Simulation summary

Crystal  Symmetry  Method  Result
Mg1 O2 V1  Fd3̄m, #227  r2SCAN+U  nearest-neighbour Mg–O distance 2.10 Å; nearest-neighbour V–O distance 2.17 Å
La2OSe2  Ibam  r2SCAN  nearest-neighbour La–O distance 2.39 Å; nearest-neighbour La–Se distance 3.04 Å
Cl6 Cr1 Np1  C2/m, #12  r2SCAN+U+rVV10  nearest-neighbour Cr–Cl distance 2.37 Å; nearest-neighbour Np–Cl distance 2.67 Å
Cu1 F6 Mg2  P4₂/mnm, #136  r2SCAN+U  nearest-neighbour Cu–F distance 1.94 Å; nearest-neighbour Mg–F distance 1.94 Å
Ca2 Mg1 Sb2  Cmc2₁, #36  r2SCAN+rVV10  nearest-neighbour Mg–Sb distance 2.78 Å; nearest-neighbour Ca–Sb distance 3.14 Å
C₁₃H₁₀BrN₃  P2₁, #4  r2SCAN+rVV10  nearest-neighbour C–H distance 1.08 Å; nearest-neighbour C–N distance 1.32 Å; N–N nearest-neighbor distance 1.35 Å; C–C nearest-neighbor distance 1.38 Å; nearest-neighbour C–Br distance 1.90 Å
Bi4 Ga1 La2  P4̄m2, #115  r2SCAN+rVV10  nearest-neighbour Ga–Bi distance 2.82 Å; Bi–Bi nearest-neighbor distance 3.27 Å; nearest-neighbour La–Bi distance 3.38 Å
P1 S1 Sb2 Sc4  P2/m, #10  r2SCAN  nearest-neighbour Sc–P distance 2.67 Å; nearest-neighbour Sc–S distance 2.70 Å; nearest-neighbour Sc–Sb distance 2.88 Å
Sr2Ca6PtAg  Fm-3m  r2SCAN  nearest-neighbour Ca–Pt distance 2.82 Å; nearest-neighbour Ca–Ag distance 3.01 Å; nearest-neighbour Sr–Ca distance 4.12 Å
K1 Mo2 O8 Y1  P3̄m1, #164  r2SCAN  nearest-neighbour Mo–O distance 1.72 Å; nearest-neighbour Y–O distance 2.24 Å; nearest-neighbour K–O distance 2.87 Å
Cd1 F12 Sb2  P1̄, #2  r2SCAN+rVV10  nearest-neighbour Sb–F distance 1.85 Å; nearest-neighbour Cd–F distance 2.22 Å
Sc1 Si1 W1  Pnma, #62  r2SCAN  nearest-neighbour W–Si distance 2.53 Å; nearest-neighbour Sc–Si distance 2.75 Å